Y–O bond cleavage in YF₂(H₂O)-OY(OH)₂(H₂O) (a cluster model of Y₂O₃) by HF in aqueous solution, 3 extra explicit H2O, [etchant] = 1 M, incoming ligand coordinates to the metal first / LC-ωPBE-D3(BJ)/SMD//B3LYP-D4 (remark: this method missed its lab check; the change with temperature is unreliable; the metal has fewer neighbors than in many solids, so may react far more easily than its film; the metal may hold too few waters; ωB97M-V's barriers on metals are below measured ones; forms with a further bridge, which can be much lower, were left out) / log10 of the reaction rate per bond in 1/s from the Eyring equation at 80 °C with 1 M etchant: 8.7
hydrolysis of the Si–O bond of Si(CH₃)(OH)₂-OSiH₃ (a low-k organosilicate cluster model) in aqueous solution, 4 additional explicit water molecules, pure water, associative mechanism / PBE0-D3(BJ)/SMD//B3LYP-D4 (remark: this method missed its lab check; the change with temperature is unreliable) / base-10 logarithm of the per-bond Eyring rate (s⁻¹) in neat water at 80 °C: -3.5 / base-10 logarithm of the per-bond Eyring rate (s⁻¹) in neat water at 160 °C: -2.4
aqueous-phase rupture of the Si–O linkage by H₃PO₄ in tin silicate modeled as the cluster SiF₃-OSn(OH)₃, 3 additional explicit H₂O, etchant at 1 mol L⁻¹, associative reaction path / LC-ωPBE-D3(BJ)/SMD//B3LYP-D4 (remark: this method missed its lab check; the change with temperature is unreliable; the metal has fewer neighbors than in many solids, so may react far more easily than its film; the metal may hold too few waters; forms with a further bridge, which can be much lower, were left out) / log10 of the reaction rate per bond in 1/s from the Eyring equation at 80 °C with 1 M etchant: 7.6 / log10 of the reaction rate per bond in 1/s from the Eyring equation at 160 °C with 1 M etchant: 8.6
Si(NH₂)₃-NH₂ + H₃O⁺ acid hydrolysis reaction in water (Si–N cleavage, silicon nitride cluster model), 2 additional explicit H₂O, etchant at 1 mol L⁻¹, associative reaction path / r²SCAN-D4/SMD//B3LYP-D4 (remark: this method missed its lab check; the change with temperature is unreliable; ωB97M-V's Si-N barriers are far below those from measured etch rates) / log10 of the reaction rate per bond in 1/s from the Eyring equation at 80 °C with 1 M etchant: 7.4 / log10 of the reaction rate per bond in 1/s from the Eyring equation at 160 °C with 1 M etchant: 8.7
H₃O⁺-promoted hydrolysis of the Si–O bond in the Sn silicate model cluster SiF₃-OSn(OH)₃ in water, 3 additional explicit H₂O, etchant at 1 mol L⁻¹, associative reaction path / r²SCAN-D4/SMD//B3LYP-D4 (remark: this method missed its lab check; the change with temperature is unreliable; a structure keeps a stray imaginary mode; the metal has fewer neighbors than in many solids, so may react far more easily than its film; the metal may hold too few waters; forms with a further bridge, which can be much lower, were left out) / log10 of the reaction rate per bond in 1/s from the Eyring equation at 80 °C with 1 M etchant: 7.6 / log10 of the reaction rate per bond in 1/s from the Eyring equation at 160 °C with 1 M etchant: 8.3
the aqueous oxidation of the Ga-P bond of Ga(OH)2(H2O)-PH2 (a cluster model of GaP) by H2O2, 2 further explicit waters, etchant at 1 mol/L, multistep oxidation / r²SCAN-D4/SMD//B3LYP-D4 (remark: this method missed its lab check; the change with temperature is unreliable; the metal has fewer neighbors than in many solids, so may react far more easily than its film; the metal may hold too few waters; ωB97M-V's barriers on metals are below measured ones) / log10 of the reaction rate per bond in 1/s from the Eyring equation at 80 °C with 1 M etchant: 4.5
oxidation of the In–As bond in the InAs cluster model In(OH)₂(H₂O)-AsH₂ by H₂O₂ in aqueous solution, multistep oxidation in 1 M etchant with 3 extra explicit solvent waters / DLPNO-CCSD(T)/CBS//B3LYP-D4 plus ωB97M-V/SMD solvation (remark: this method missed its lab check; the change with temperature is unreliable; the metal has fewer neighbors than in many solids, so may react far more easily than its film; the metal may hold too few waters; ωB97M-V's barriers on metals are below measured ones) / log10 of the reaction rate per bond in 1/s from the Eyring equation at 80 °C with 1 M etchant: -1.8
silicon nitride wet-etch step in which aqueous F⁻ with NH₄⁺ breaks the Si-N bond of the model cluster Si(NHSiH₃)(OH)₂-NHSiH₃, reactants plus 3 explicit H2O, preformed etchant complex conc. 1 M, associative mechanism / ωB97M-V/C-PCM//B3LYP-D4 (remark: this method missed its lab check; the change with temperature is unreliable; ωB97M-V's Si-N barriers are far below those from measured etch rates) / decadic logarithm of the Eyring–Polanyi rate per bond in s⁻¹ at 80 °C with the pre-formed etchant complex at 1 mol dm⁻³: 4.1
aqueous cleavage of the Si-O bond of SiF-O at a bridgehead of the cage Si(OSiH2O)3SiH (a cluster model of SiO2) by F⁻, 3 additional explicit H₂O, etchant at 1 mol L⁻¹, associative reaction path / PBE0-D3(BJ)/SMD//B3LYP-D4 (remark: this method missed its lab check; the change with temperature is unreliable) / log10 of the reaction rate per bond in 1/s from the Eyring equation at 80 °C with 1 M etchant: 2.5
reaction in which H₂O₂ oxidizes the Si-Si bond of the silicon model cluster SiF₃-SiH₂OH in water, multistep oxidation in 1 M etchant with 3 extra explicit solvent waters / ωB97M-V/C-PCM//B3LYP-D4 (remark: this method missed its lab check; the change with temperature is unreliable) / log10 of the reaction rate per bond in 1/s from the Eyring equation at 80 °C with 1 M etchant: 3.0
aqueous oxidation of the Si-P bond of Si(OH)3-PH2 (a cluster model of phosphorus-doped silicon) by peracetic acid, multistep oxidation in 1 M etchant with 3 extra explicit solvent waters / LC-ωPBE-D3(BJ)/SMD//B3LYP-D4 (remark: this method missed its lab check; the change with temperature is unreliable; B3LYP-D4 and ωB97M-V disagree, so the saddle may be misplaced) / log10 of the reaction rate per bond in 1/s from the Eyring equation at 80 °C with 1 M etchant: -4.3
oxidative attack of peracetic acid on the Ge–Sn bond of GeH₂(OH)–SnH₃ (a cluster mimicking GeSn) in aqueous medium, single-step oxidation in 1 M etchant, 3 extra water molecules treated explicitly / ωB97M-V/SMD//B3LYP-D4 (remark: this method missed its lab check; the change with temperature is unreliable) / log10 of the reaction rate per bond in 1/s from the Eyring equation at 80 °C with 1 M etchant: -5.2
cleavage of the Si-N bond in Si(OH)₃-NHSi(NH₂)₃ (a Si3N4 model cluster) by aqueous F⁻, 3 additional explicit H₂O, etchant at 1 mol L⁻¹, associative reaction path / LC-ωPBE-D3(BJ)/SMD//B3LYP-D4 (remark: this method missed its lab check; the change with temperature is unreliable; ωB97M-V's Si-N barriers are far below those from measured etch rates) / log10 of the reaction rate per bond in 1/s from the Eyring equation at 80 °C with 1 M etchant: 0.1
aqueous cleavage of the Si-H bond of Si-H on the dimer of a nine-atom cage cut from Si(100) and capped with H (a cluster model of silicon) by OH⁻ with N(CH3)4⁺, reactants plus 3 explicit H2O, preformed etchant complex conc. 1 M, associative mechanism / LC-ωPBE-D3(BJ)/SMD//B3LYP-D4 (remark: this method missed its lab check; the change with temperature is unreliable) / decadic logarithm of the Eyring–Polanyi rate per bond in s⁻¹ at 80 °C with the pre-formed etchant complex at 1 mol dm⁻³: 0.8
aqueous-phase Sn–O bond scission in the SnO₂ cluster model Sn(OH)₃-OSn(OH)₃ by CH3COOH, 3 extra explicit H2O, [etchant] = 1 M, incoming ligand coordinates to the metal first / r²SCAN-D4/SMD//B3LYP-D4 (remark: this method missed its lab check; the change with temperature is unreliable; the metal has fewer neighbors than in many solids, so may react far more easily than its film; the metal may hold too few waters; ωB97M-V's barriers on metals are below measured ones; forms with a further bridge, which can be much lower, were left out) / log10 of the reaction rate per bond in 1/s from the Eyring equation at 80 °C with 1 M etchant: 5.5
the aqueous cleavage of the Sn-O bond of Sn(CH3)2(OH)-OSn(OH)2CH3 (a cluster model of a tin-oxo resist) by HF, 3 further explicit waters, etchant at 1 mol/L, a path on which the metal first binds the new group / r²SCAN-D4/SMD//B3LYP-D4 (remark: this method missed its lab check; the change with temperature is unreliable; the metal has fewer neighbors than in many solids, so may react far more easily than its film; the metal may hold too few waters; ωB97M-V's barriers on metals are below measured ones; forms with a further bridge, which can be much lower, were left out) / log10 of the reaction rate per bond in 1/s from the Eyring equation at 80 °C with 1 M etchant: 8.3